Computed values

Si3N4(10-10) (β phase, NH2: 4.5 nm⁻², NH: 4.5 nm⁻²), C atom (in C6H18HfN3; bonded to 3 H and N; one of 6 alike) of the adsorbed product of the step N-H* + Hf(NMe2)4 → N-Hf(NMe2)3* + HNMe2, coverage 0.76 per nm² by HSE06 ΔSCF on r2SCAN+rVV10 geometries (remark: not checked against measurements; the product may have lower forms) -> core-level C 1s binding-energy shift relative to C bonded to 3 H and N in gaseous Hf(NMe2)4, a mean over 8 such atoms -1.47 eV
α-cristobalite SiO2(101) surface with 4.9 single silanol groups per nm², C atom (in C6H15HfN2; bonded to 3 H and N; one of 2 alike) of the adsorbed product of the step O-Hf(NEtMe)3* → O-Hf(NEtMe)(NMeCHMe)* + HNEtMe (earlier: Hf(NEtMe)4 binds at O-H and loses NEtMe as HNEtMe), coverage 0.61 per nm² by PBEsol ΔSCF on r2SCAN+rVV10 geometries (remark: not checked against measurements; the product may have lower forms) -> carbon 1s core-electron binding-energy shift relative to C bonded to 3 H and N in gaseous Hf(NEtMe)4, averaged over 4 such atoms -0.24 eV
bare W(110), C atom (bonded to 2 H and 2 C; C-C 1.52 Å) of intact adsorbed BuSH, coverage 0.88 per nm² by RPBE ΔSCF on r2SCAN+rVV10 geometries (remark: not checked against measurements; at best metastable, as a reacted form is lower; the hole is probably overscreened in this small cell; a charge-transfer final state, so the main line may lie higher) -> core-level C 1s binding-energy shift (relative to C bonded to 2 H and 2 C in gaseous BuSH, 1.52 and 1.53 Å from its heavy neighbours, after adding the adsorbate-free surface's work function) -0.87 eV
SiO2/4H-SiC (polar faces, model 4), C atom (bonded to 1 F at 1.39 Å and 3 C at 1.55 to 1.64 Å; bonded to the added F; 1.0 Å into the 4H-SiC from the interface at the Si face (0001) of 4H-SiC) at a regular C-C bond with added 2 F (charge 0; 0.4 Å into the 4H-SiC from the interface at the Si face (0001) of 4H-SiC) in a stack by HSE06 ΔSCF (remark: atoms' shifts narrowly missed their lab check; one small model of the interface; a bond of the stack has broken; the named bond stays whole, and another breaks) -> defect-induced shift in the C 1s binding energy of the same atom 1.89 eV
clean Pd(111) surface, C atom (in C2H5; bonded to 2 H and C, and to Pd of the surface) of the adsorbed product of the step ZnEt2 → ZnEt* + Et*, coverage 0.95 per nm² by r2SCAN ΔSCF on r2SCAN+rVV10 geometries (remark: not checked against measurements; the product may have lower forms) -> C 1s core-level shift vs. C bonded to 3 H and C in gaseous DEZ (adsorbate-free surface work function added) -1.98 eV, initial-state part of the C 1s shift (relative to C bonded to 3 H and C in gaseous ZnEt2, after adding the adsorbate-free surface's work function) 1.72 eV, final-state (screening) part of the C 1s shift (relative to C bonded to 3 H and C in gaseous ZnEt2, after adding the adsorbate-free surface's work function) -3.70 eV
amorphous HfO2 with a surface OH density of 6.7 nm⁻², C atom (in C6H19AlN3; bonded to 3 H and N; one of 6 alike) of reacted Al(NMe2)3 (turned into C6H19AlN3 (with H from the slab, on Hf and O)), coverage 0.84 per nm² by PBEsol ΔSCF on r2SCAN+rVV10 geometries (remark: not checked against measurements; one small patch, and a learned potential made the glass; other products may be lower) -> C 1s binding energy shift relative to C bonded to 3 H and N in gas-phase Al(NMe2)3 -0.22 eV
clean (100) surface of silicon with p(2×2) ordering of buckled dimers, C atom (in C8H21N2Si; bonded to N and 3 C; C-N 1.48 Å, C-C 1.53 Å) of reacted SiH2(NHtBu)2 (split into C8H21N2Si (on Si) and H (on Si)), coverage 0.42 per nm² by r2SCAN ΔSCF on r2SCAN+rVV10 geometries (remark: not checked against measurements; other products may be lower) -> core-level C 1s binding-energy shift (relative to C bonded to N and 3 C in gaseous SiH2(NHtBu)2) 0.17 eV, initial-state part of the C 1s shift (relative to C bonded to N and 3 C in gaseous SiH2(NHtBu)2) 1.39 eV, final-state (screening) part of the C 1s shift (relative to C bonded to N and 3 C in gaseous SiH2(NHtBu)2) -1.22 eV
amorphous Al2O3 with 7.2 OH per nm², C atom (bonded to 2 H, C and P) of intact adsorbed BuPO3H2, coverage 0.45 per nm² by PBEsol ΔSCF on r2SCAN+rVV10 geometries (remark: not checked against measurements; one small patch, and a learned potential made the glass; the surface is metastable, as it has a lower form) -> core-level C 1s binding-energy shift (relative to C bonded to 2 H, C and P in gaseous BuPO3H2) -0.20 eV
clean Ir(111) surface, C atom (in C7H9; bonded to 3 H and C) of the adsorbed product of the step Ru(EtCp)2 → Ru(EtCp)* + EtCp*, coverage 0.98 per nm² by r2SCAN ΔSCF on r2SCAN+rVV10 geometries (remark: not checked against measurements; the product may have lower forms) -> core-level C 1s binding-energy shift (relative to C bonded to 3 H and C in gaseous Ru(EtCp)2, after adding the adsorbate-free surface's work function) -0.29 eV, initial-state part of the C 1s shift (relative to C bonded to 3 H and C in gaseous Ru(EtCp)2, after adding the adsorbate-free surface's work function) 1.70 eV, final-state (screening) part of the C 1s shift (relative to C bonded to 3 H and C in gaseous Ru(EtCp)2, after adding the adsorbate-free surface's work function) -1.99 eV
clean Ru(0001) surface, C atom (in C7H9Ru; bonded to 3 H and C) of the adsorbed product of the step Ru(EtCp)2 → Ru(EtCp)* + EtCp*, coverage 0.99 per nm² by PBEsol ΔSCF on r2SCAN+rVV10 geometries (remark: not checked against measurements; the product may have lower forms) -> core-level C 1s binding-energy shift (relative to C bonded to 3 H and C in gaseous Ru(EtCp)2, after adding the adsorbate-free surface's work function) -0.40 eV
baddeleyite (ZrO2), C_O-N_O pair, charge +3, on the O site with 3 Zr at 2.05 to 2.16 Å, atom: C with 1 N at 1.18 Å and 2 Zr at 2.45 to 2.49 Å, part of the defect by PBEsol ΔSCF on r2SCAN geometries (remark: such values missed their lab check; less sure, as charge may have moved towards the hole) -> ΔEB(C 1s) relative to C_i (q = +4) -4.72 eV
hydroxylated (0001) surface of hexagonal La2O3 with 10.0 OH groups per nm², C atom (in C2H5Zn; bonded to 3 H and C) of the adsorbed product of the step O-H* + ZnEt2 → O-ZnEt* + C2H6, coverage 0.83 per nm² by r2SCAN ΔSCF on r2SCAN+rVV10 geometries (remark: not checked against measurements; one of several forms of this termination; the surface is metastable, as it has a lower form; the product may have lower forms; a little less sure, as it converged slowly) -> ΔBE(C 1s) relative to the C bonded to 3 H and C in gaseous diethylzinc -1.66 eV, final-state (screening) part of the C 1s shift relative to C bonded to 3 H and C in gaseous ZnEt2 -0.95 eV